compound	system	method	remark	result
planar-constrained hexagonal h-AlN with 16.7% of the cations replaced by Ca and 8.33% by Ta	relaxed lattice parameters and positions (zero stress), one Al36Ca8Ta4N48 SQS, no configurational averaging	r2SCAN+rVV10	the same calculation in HSE06 missed its lab check	calculated electronic band gap (counting any defect levels) 1.31 eV
wurtzite Al0.67Sc0.33N(0001) thin-film capacitor with its top and bottom Mo(110) electrodes shorted together	8 cation planes thick, ordered alloy with zigzag chains of the rarer cation, bcc Mo strained to fit the film, abrupt single-domain model, with 2/3 N added for each outermost cation at its top interface, at the bottom electrode	RPBE on r2SCAN+rVV10 geometries	the same calculation in r2SCAN+rVV10 missed its lab check; an electrode reconstructed; includes any change in the interface's bonding	n-type SBH difference between polarization states (away from minus toward the electrode) -0.28 eV
gas-phase dissociative ionization e⁻ + PbMe2 → PbMe + CH3⁺ + 2 e⁻	-	B2GP-PLYP-D3(BJ)//ωB97X-D3(BJ)	not checked against measurements	E_th (thermochemical, 0 K) 11.61 eV
amorphous In-Ga-O with In:Ga = 3:1	In atom (bonded to 4 O and 2 H; to 5 O without the defect; 1.91 Å from the defect) at an O vacancy holding two H (charge 0; as two H on metals; the missing O was bonded to 3 In; nearest metals In at 1.9 Å, In at 2.1 Å, In at 2.1 Å, In at 3.7 Å and In at 3.7 Å)	HSE06 on r2SCAN geometries	such values missed their lab check, which had only other elements; a learned potential made the glass	C_Q(¹¹⁵In) -289 MHz
oxidation of the Si–H bond in the silicon cluster model SiH(SiH3)2–H by aqueous H2O2	reactants plus 3 explicit H2O, etchant conc. 1 M, multistep oxidative route	B3LYP-D4/C-PCM	this method missed its lab check	Gibbs free energy increase at 25 °C between the two points that define the ωB97M-V barrier 140.6 kJ/mol
wurtzite Al0.67Sc0.33N with 16.7% Ga on the cation sublattice	film orientation (0001), biaxial strain -1%, one Al24Sc16Ga8N48 SQS, switching path: uniform, via layered hexagonal	r2SCAN+rVV10	not checked against measurements	transition-state energy for polarization switching, relative to the initial polar state 334.6 meV per formula unit; energy of the switched state referenced to the as-built state, dopants staying on the same sites 1.7 meV per formula unit
amorphous Ga-Zn-O with Ga:Zn = 1:5	O atom (bonded to 4 Zn; 3.16 Å from the defect) at interstitial H (charge +1; as a hydroxyl; nearest metals Zn at 2.3 Å, Zn at 2.4 Å, Zn at 2.5 Å, Zn at 2.7 Å and Zn at 2.7 Å)	DFT-r2SCAN	not checked against measurements; a learned potential made the glass; includes a lasting rearrangement of the glass; without the cell's charged background, about 0.2 eV higher per unit of positive charge; with the core hole its sign may differ	O 1s XPS binding energy shift (initial-state approximation) referenced to the mean of all O sites in the defect-free film -0.34 eV; initial-state O 1s core-level shift (CLS) from the same atom's binding energy in the pristine structure -0.19 eV
L12 HfIr3	monocrystalline with (001) top facet, current flow in the plane of that facet and normal to [100], zero surface specularity	r2SCAN + a Boltzmann size-effect model	not checked against measurements; its bulk resistivity comes from a calculation that missed its lab check	thin-film resistivity at 295 K and 5 nm thickness 19.8 μΩ·cm; thin-film resistivity at 295 K and 10 nm thickness 15.3 μΩ·cm; thin-film resistivity at 295 K and 20 nm thickness 12.9 μΩ·cm